Computed values

[r2SCAN+rVV10] Ge(111), with one H on each top Ge atom, etch step (*Ge)SiH3 + HF(g) + H2O(g) → *GeH + H2O(g) + SiH3F(g) (HF breaking the last Si-Ge back bond, with H2O as the proton's relay), 1.25 nm² cell (remark: its k-points omit Γ, so the gap may be too wide): highest occupied level of the slab (before the step, relative to vacuum) = -4.67 eV, lowest unoccupied level of the slab (before the step, relative to vacuum) = -3.19 eV, highest occupied level of the slab (after the step, with any gaseous product gone, relative to vacuum) = -4.69 eV, lowest unoccupied level of the slab (after the step, with any gaseous product gone, relative to vacuum) = -3.20 eV